Sc in place of one Rh atom 0.8 Å below the Si-terminated MnP-type RhSi(011) surface, axes b < a < c, Sc relaxes off the site
functional: rev-vdW-DF2
vertical position of Sc above the clean surface's outermost atoms: 0.40 Å
off-center displacement of Sc: 1.24 Å
distance between Sc and the closest Si atom: 2.65 Å
distance between Sc and the closest Rh atom: 2.67 Å
net Bader charge of Sc: 1.41 e
maximal displacement magnitude among host atoms: 0.23 Å